Task: estimate the HSE06-D3(BJ)//r2SCAN+rVV10 with a ωB97M-V cluster correction result for the etch step (*O)3Si(NH2) + HCl(g) → (*O)2SiCl(NH2) + *OH (HCl breaking the Si-O back bond) on α-cristobalite SiO2(101) with 4.9 NH2 per 100 Å² (computational cell spanning 1.63 nm² in the surface plane) (remark: not checked against measurements; the surface is metastable, as it has a lower form).
Answer: reaction energy ΔE_r (product relative to isolated reactants) 0.79 eV

Q: What does HSE06 on r2SCAN+rVV10 geometries give for wurtzite GaN with Sr on 12.5% of the cation sites and Hf on 12.5% of the cation sites (stress-free, one quasi-random Ga36Sr6Hf6N48 cell, lowest unconstrained path found for polarization reversal in 48 formula units)?
A: The computed energy gap (at the transition state) is 2.2 eV.

Task: estimate the HSE06 on r2SCAN geometries result for an O atom (bonded to 1 Ga and 3 Zn; 2.89 Å from the defect) at an O vacancy holding one H (charge +1; as H on metal; the missing O was bonded to 5 Zn; nearest metals Zn at 2.1 Å, Zn at 2.1 Å, Zn at 2.4 Å, Zn at 2.4 Å and Zn at 2.8 Å) in amorphous gallium-zinc oxide (1:5 Ga:Zn) (remark: such values missed their lab check; a learned potential made the glass).
Answer: oxygen-17 quadrupolar coupling C_Q -4.03 MHz

Q: What does r2SCAN+rVV10 give for a Si dangling bond (backed by three Si, a centre of the Pb family) near the interface of SiO2 on Si(001), model 2 (1.2 Å into the Si from interface 2, total charge 0, reaction: Si-H + NH3 → Si-NH2 + H2) (remark: one path at one site in one model; the bonds that change differ from those named; the products have a lower arrangement; not checked against measurements)?
A: The relative energy of the final state (zero = neutral passivated site alone + NH3 gas) is 1.13 eV.

Q: What does DFT-PBEsol give for the band of the umbrella of CH3 bonded to three Ru (one mode per cell) at the reacting site before the step Me* → CH2* + H* (earlier: Me is adsorbed alone) on bare Ru(0001) (1.0 nm² cell) (remark: not checked against measurements)?
A: The integrated IR absorption intensity per cell, polarised along the surface normal is 25 km/mol.

Task: estimate the PBEsol on rescaled r2SCAN geometries result for a free-standing 1.08 nm thick (0001) film of osmium in P6_3/mmc (slab of 5 atomic layers, ordered H adlayer (7.7 atoms/nm²) on the top surface, 300 K, transport along [11-20]) (remark: not checked against measurements).
Answer: G_ball/W 19.5 G₀/nm, Sharvin conductance per unit area 1.40 ×10¹⁵ S/m², ballistic conductance per unit area relative to bulk 1.18, σ/σ_bulk in the constant relaxation time approximation with τ = τ_bulk 0.844 and ballistic conductance ratio G/G_clean (same crystallographic direction) 0.879

Q: What does DFT-r2SCAN give for an O atom (bonded to 2 In and 2 Ga; 2.78 Å from the defect) at an O vacancy (charge +2; the missing O was bonded to 2 In and 2 Ga; nearest metals In at 2.2 Å, Ga at 2.3 Å, Ga at 2.4 Å, In at 2.7 Å and Ga at 3.3 Å) in amorphous form of InGaZnO4 (remark: not checked against measurements; a learned potential made the glass; without the cell's charged background, about 0.2 eV higher per unit of positive charge; with the core hole its sign may differ)?
A: The O 1s XPS binding energy shift (initial-state approximation) referenced to the mean of all O sites in the defect-free film is 0.36 eV and the initial-state O 1s core-level binding energy shift relative to the same atom in the defect-free structure is 0.35 eV.

Q: What does HSE06 on r2SCAN geometries give for an O atom (bonded to 4 In at 2.13 to 2.35 Å) in amorphous In-Ga-Zn-O (In:Ga:Zn = 3:2:1) (quenched sample no. 4, free of defects) (remark: such values missed their lab check; a learned potential made the glass)?
A: The oxygen-17 quadrupolar coupling C_Q is -1.78 MHz.

Task: estimate the harmonic transition-state theory on optB88-vdW//rev-vdW-DF2 result for the reaction CuI* → Cu* + I* on Al-terminated θ-CuAl2(001) precovered with 6.8 CH3 per nm² (1.46 nm² of surface per periodic cell) (remark: the same calculation in rev-vdW-DF2 missed its lab check on clean surfaces' barriers; the surface itself rearranges; the layer rearranges into a higher form than its reference, and a lower one may exist; an adsorbed atom has sunk below the surface; no saddle, as the path falls straight to the products).
Answer: log₁₀(k_−1/s⁻¹), reverse step, per site with θ = 1 for each reacting adsorbate, T = 300 °C 10.4

Q: What does DFT (LDA) give for Ti-alloyed polar Pca2₁ Hf0.75Zr0.25O2 with Ti on 3.12% of cation sites (zero stress, single Hf23Zr8TiO64 SQS, single domain, axis 1 ∥ long axis, axis 3 ∥ P (fluorite reference)) (remark: not checked against measurements)?
A: The elastic stiffness coefficient c11 (Voigt notation) is 417 GPa, the elastic stiffness coefficient c22 (Voigt notation) is 411 GPa, the elastic stiffness coefficient c33 (Voigt notation) is 393 GPa, the elastic stiffness coefficient c23 (Voigt notation) is 137 GPa, the elastic stiffness coefficient c13 (Voigt notation) is 129 GPa and the elastic stiffness coefficient c12 (Voigt notation) is 167 GPa.

Task: estimate the rev-vdW-DF2 result for the band of the antisymmetric C-H stretch of CH3 bonded to N (the 3rd highest in wavenumber of 3 such; 6 modes per cell) at the reacting site after the step Si-H* + Hf(NMe2)4 → Si-Hf(NMe2)3* + HNMe2 on 4H-SiC(0001) with 1 ML of H atop the surface Si atoms (cell covering 1.0 square nanometres) (remark: the product may have lower forms).
Answer: harmonic band position averaged over modes with intensities as weights 2901 cm⁻¹

Task: estimate the HSE06 (relaxed in HSE06) result for an O vacancy occupied by a single H atom in amorphous Ga-Sn-Zn-O (Ga:Sn:Zn = 1:2:4) (E_F = E_CBM, μ referenced to ½O2 and ½H2) (remark: a learned potential made the glass; not checked against measurements; some of its traps are shallow in r2SCAN, and may ionise in a larger cell; at some sites another trap is over 1 eV lower).
Answer: formation energy standard deviation among defect sites, charge -1 0.41 eV

Task: estimate the HSE06 ΔSCF on r2SCAN+rVV10 geometries result for an N atom (in C16H41N4Ta; bonded to 2 C and Ta) of reacted Ta(NtBu)(NEt2)3 (turned into C16H41N4Ta (with H2 from the slab, on O)) on a-Al2O3 (7.2 OH/nm²) (coverage = 0.45/nm2) (remark: not checked against measurements; one small patch, and a learned potential made the glass; the surface is metastable, as it has a lower form; other products may be lower).
Answer: N 1s chemical shift referenced to N bonded to 2 C and Ta in gaseous tert-butylimidotris(diethylamido)tantalum 0.76 eV

Task: estimate the DFT-HSE06 result for Ga on Ti's site next to a vacancy of O in rutile TiO2 in P42/mnm (charge 0, spin 1/2, about C1 symmetry, nucleus: Ti with 6 O at 2.00 to 2.02 Å, with the most spin) (remark: hardly checked against measurements for such a metal; the defect's images may have set the spin's place; much of the isotropic part may be the PAW potential's error; the orbital term is left out, and may be large).
Answer: ⁴⁷Ti principal hyperfine coupling constant (smallest in magnitude) 10.2 MHz, ⁴⁷Ti hyperfine matrix eigenvalue with the second-largest absolute value 20.4 MHz, largest-magnitude principal value of the ⁴⁷Ti hyperfine tensor 52.6 MHz and core correction A_1c to the isotropic ⁴⁷Ti HFCC 44.9 MHz

Q: What does ωB97M-V/SMD//B3LYP-D4 give for the first transition state in the aqueous cleavage of the Si-O bond of Si(CH2OH)(OH)2-OSiH3 (a cluster model of a low-k film or a silane's monolayer) by acid hydrolysis with H3O⁺ (3 further explicit waters, etchant at 1 mol/L, associative path; at this point: Si-O forms and 2 H transfers)?
A: The Si-O WBO (bond to leaving group) is 0.45, the IAO charge on the central Si atom is 1.78 e, the IAO charge on the leaving O is -0.89 e and the forming-bond Si–O Wiberg index is 0.39.

Task: estimate the DFT-HSE06 result for Ca on Y's site in orthorhombic YF3 in Pnma (remark: a lower state may be missing; the host's gap may be too narrow; not checked against measurements).
Answer: (+1/0) thermodynamic transition level above the valence band edge 0.36 eV, (+1/0) thermodynamic transition level below the conduction band edge 9.87 eV, (0/−1) thermodynamic transition level above the valence band edge 1.04 eV and (0/−1) thermodynamic transition level below the conduction band edge 9.18 eV

Task: estimate the DFT-HSE06 result for t-phase ZrO2 (space group P42/nmc) with 12.5 cation% Sc and 6.25 cation% W (0 GPa, Zr26Sc4W2O64 quasirandom supercell, single configuration) (remark: not checked against measurements; the tetragonal cell is distorted, and is tetragonal only on average).
Answer: short lattice constant of the pseudocubic cell 5.063 Å, b_pc (a_pc ≤ b_pc ≤ c_pc) 5.083 Å and pseudocubic long-axis length 5.212 Å

Task: estimate the PBE0-D3(BJ) on r2SCAN+rVV10 geometries result for the reaction Si-C + H2S → Si-SH + H-C of one molecule with one Si-C bond in organosilicate glass (SiCOH) with CH2 as a quarter of its bridges (modelled as Si32C16O48H32) (at one 1.9 Å bond picked for a low product, with the attacked Si bonded to 1 O and 3 C, and the leaving C to 2 H and 2 Si at angles of 108°, 109° and 117° to the bond) (remark: barely checked against measurements; the glass is a bond-switching model; probably about 0.2 eV too low, to judge by coupled cluster on molecules).
Answer: E_TS (vs. free gas + empty glass) 2.50 eV and activation barrier ΔE‡ referenced to the molecule's most stable precursor state at the bond 2.68 eV

Task: estimate the ωB97X-D3(BJ) result for the transition state of the gas-phase silylation Cu(dmap)2 + Si2H6 → Cu(SiH3)(dmap) + SiH3OCH(CH2N(CH3)2)(CH3) (doublet path; dmap: 1-dimethylamino-2-propoxide).
Answer: magnitude of the imaginary vibrational frequency 94 cm⁻¹, Cu–Si bond length (additional bond between the reactants) 2.62 Å, Mayer bond index of the additional Cu–Si bond joining the two reactants 0.26, Hirshfeld group charge Q of the atoms originating from the first reactant 0.30 e and fragment spin population of reactant 1 0.89

Q: What does transition-state theory on RPBE with PBEsol's prefactor give for a single Cr adatom at an A step (with a square microfacet) of Rh(111) (remark: the same calculation in r2SCAN+rVV10 missed its lab check on barriers)?
A: The per-path rate constant for hopping along the foot of the step at 25 °C is 220000 s⁻¹, the per-path rate constant for hopping along the foot of the step at 100 °C is 6.8e+06 s⁻¹, the per-path rate constant for hopping along the foot of the step at 250 °C is 3.4e+08 s⁻¹ and the per-path rate constant for hopping along the foot of the step at 400 °C is 2.9e+09 s⁻¹.

Task: estimate the DFT-r2SCAN result for an In atom (bonded to 6 O; 3.62 Å from the defect) at interstitial H (charge -1; as H on metal; nearest metals In at 1.8 Å, In at 2.1 Å, In at 2.8 Å, Ga at 3.1 Å and In at 3.2 Å) in amorphous In-Ga-Zn-O (In:Ga:Zn = 2:1:1) (remark: such values missed their lab check, which had only other elements; a learned potential made the glass; usually not the lowest form at this charge).
Answer: ¹¹⁵In NMR quadrupolar coupling parameter C_Q 161 MHz and EFG asymmetry parameter η 0.66

Q: What does ωB97M-V/SMD//B3LYP-D4 give for Si-O scission by H3PO4(aq) in Si(OH)3-OGa(OH)2(H2O) (Ga silicate cluster) (3 additional explicit H₂O, etchant at 1 mol L⁻¹, associative reaction path) (remark: this method missed its lab check; the metal has fewer neighbors than in many solids, so may react far more easily than its film; the metal may hold too few waters; forms with a further bridge, which can be much lower, were left out)?
A: The ΔG‡(25 °C, largest rise from reactants or any earlier minimum) is 58.5 kJ/mol and the log10 of the per-bond transition state theory rate in s⁻¹ at 25 °C in 1 M etchant is 2.5.

Task: estimate the DFT-r2SCAN result for interstitial H in amorphous In-W-Zn oxide (In:W:Zn = 3:1:2) (charge -1, as a hydroxyl whose O is bonded to Zn at 1.99 Å, In at 2.31 Å, In at 2.35 Å, with the next O 1.75 Å from H) (remark: a learned potential made the glass; this method's wavenumbers just missed their lab check).
Answer: harmonic O–H stretch wavenumber 3248 cm⁻¹, O–H distance 0.988 Å and Bader atomic charge of H 0.61 e

Task: estimate the DFT (LDA) result for ZrO2 (orthorhombic, Pca21, polar) with 1.56% of the anions replaced by N and 1.56% by Cl (no external stress, supercell composition Zr32O62NCl).
Answer: mean static relative permittivity at constant strain 24.8, ε_a at fixed strain (static, long axis) 21.7, constant-strain static dielectric constant, b-axis component 26.7 and static dielectric constant along the polar c axis at fixed strain 26.1

Q: What does ωB97X-D3(BJ) give for the gas-phase protolysis Sn(OH)Cl + H2O → Sn(OH)2 + HCl?
A: The length of the reacting Sn–Cl bond in the first reactant is 2.37 Å, the MBO of the reacting Sn–Cl bond in reactant 1 is 0.94, the Hirshfeld charge of Sn in the first reactant is 0.52 e, the H–O bond length (reacting bond, second reactant) is 0.96 Å and the MBO(H–O) for the reacting bond in the second reactant is 1.00.

Task: estimate the r2SCAN-D4//ωB97X-D3(BJ) (ωB97X-V for some structures) result for the exchange reaction WOF4(g) + SiH2Cl2(g) → WH(O)F3(g) + SiHCl2F(g) (remark: not checked against measurements).
Answer: enthalpy of activation at 298 K (singlet pathway, from separated reactants) 70.2 kJ/mol

Task: estimate the DFT-r2SCAN result for an In atom (bonded to 5 O; 2.91 Å from the defect) at an O vacancy holding two H (charge 0; as two H on metals; the missing O was bonded to 3 In; nearest metals In at 2.1 Å, In at 2.2 Å, In at 2.2 Å, In at 3.0 Å and In at 3.4 Å) in amorphous In-Ga-Zn oxide (In:Ga:Zn = 4:1:1) (remark: not checked against measurements; a learned potential made the glass; with the core hole its sign may differ).
Answer: In 1s XPS binding energy shift (initial-state approximation) referenced to the mean of all In sites in the defect-free film 0.10 eV and initial-state In 1s core-level binding energy shift relative to the same atom in the defect-free structure 0.04 eV

Task: estimate the DFT-r2SCAN result for polar orthorhombic (Pca21) HfO2 with Ce on 12.5% of the cation sites ((001) film at -2% biaxial strain, one quasi-random Hf28Ce4O64 cell) (remark: not checked against measurements).
Answer: lattice constant a 5.183 Å, cell parameter b 4.983 Å and c 5.191 Å

Q: What does HSE06 on r2SCAN geometries give for an In atom (neighbours O at 2.09, 2.10, 2.18, 2.26 and 2.27 Å; nearest metal Ga at 3.04 Å; 3.14 Å from the defect) at an O vacancy (charge +1; the missing O was bonded to 3 Ga; nearest metals Ga at 1.6 Å, Ga at 1.8 Å, Ga at 2.1 Å, In at 3.1 Å and Ga at 3.6 Å) in amorphous indium-gallium oxide (1:2 In:Ga) (remark: not checked against measurements; a learned potential made the glass; it may ionize in a larger cell; this method's Ga and In couplings were 30 to 70% too small in two measured radicals; the isotropic part lacks core polarization; this form is never the stable one in HSE06)?
A: The ¹¹⁵In hyperfine tensor average (A_xx + A_yy + A_zz)/3 is 105 MHz, the ¹¹⁵In hyperfine coupling tensor principal component (smallest in magnitude) is 103 MHz, the principal ¹¹⁵In hyperfine coupling constant of intermediate magnitude is 103 MHz and the largest-magnitude principal value of the ¹¹⁵In hyperfine tensor is 110 MHz.

Q: What does ωB97M-V/SMD//B3LYP-D4 give for Si-O bond breaking by HF(aq) in SiO2 modeled as a Si(OH)3-OSi(OH)3 cluster (explicit solvation by 4 further H2O, 1 mol dm⁻³ etchant, associative mechanism as an alternative to the lowest route found) (remark: this method missed its lab check)?
A: The ΔG‡(25 °C, largest rise from reactants or any earlier minimum) is 64.2 kJ/mol.

Q: What does RPBE on rescaled r2SCAN geometries give for a free-standing 1.32 nm diameter [001] nanowire of zirconium disilicide in Cmcm (modeled as a periodic Zr10Si20 cell of 30 atoms) (remark: not checked against measurements)?
A: The excess energy with respect to bulk at 0 K is 0.491 eV/atom and the surface excess energy based on nominal area at 0 K is 1.53 J m⁻².

Task: estimate the r2SCAN+rVV10 result for Hf/Mo(211) (single adatom) (remark: this method missed its lab check on barriers; the program warned about an electronic state; the slab's magnetism may be an artefact).
Answer: E_a for exchange with a surface atom 1.568 eV